Computed values

* PbHgS2 (space group R3m): GW (G₀W₀@PBE) computed bandgap 0.75 eV